First-principles data

## WSe2 in P63/mmc, 2H, (10-10)[-12-10] shear, all other stress components relaxed
r2SCAN+rVV10 results
lowest phonon frequency (over a small supercell's wavevectors without the translations, negative if imaginary, at 17.5% shear strain): 0.49 THz

## RuSi in Pm-3m, sheared along [001] on (110) with all other stress components relaxed to a constant 2 GPa hydrostatic tension, stress and strain in excess of their hydrostatic values
r²SCAN results
lowest phonon frequency (over a small supercell's wavevectors without the translations, negative if imaginary, at 7% shear strain): 3.30 THz
lowest phonon frequency (over a small supercell's wavevectors without the translations, negative if imaginary, at 10.5% shear strain): 1.58 THz

## PdSi in Pnma, MnP-type phase, lattice parameters b < a < c, shear deformation in the (010)[100] system with relaxation of the other stresses
r²SCAN results
lowest phonon frequency (over a small supercell's wavevectors without the translations, negative if imaginary, at 17.5% shear strain): 1.92 THz

## Ru in P63/mmc, under (10-11)[-12-10] shear, all other stress components relaxed
r²SCAN results
remark: past the first instability in r2SCAN
lowest phonon frequency (over a small supercell's wavevectors without the translations, negative if imaginary, at 14% shear strain): -2.27 THz
lowest phonon frequency (over a small supercell's wavevectors without the translations, negative if imaginary, at 17.5% shear strain): -3.61 THz

## TaAl3 in I4/mmm, D022 structure, under a constant hydrostatic pressure of 4 GPa, in tension along [001], other stresses relaxed, stress and strain counted from the hydrostatic state
r²SCAN results
remark: past the first instability in r2SCAN
lowest phonon frequency (over a small supercell's wavevectors without the translations, negative if imaginary, at 17.5% tensile strain): -1.04 THz
lowest phonon frequency (over a small supercell's wavevectors without the translations, negative if imaginary, at 20% tensile strain): -1.91 THz
lowest phonon frequency (over a small supercell's wavevectors without the translations, negative if imaginary, at 22.5% tensile strain): -2.59 THz

## NbAl3 in I4/mmm, D0₂₂ structure, equibiaxial tension in (100), normal direction relaxed
r²SCAN results
remark: past the first instability in r2SCAN
lowest phonon frequency (over a small supercell's wavevectors without the translations, negative if imaginary, at 10% biaxial strain): -1.30 THz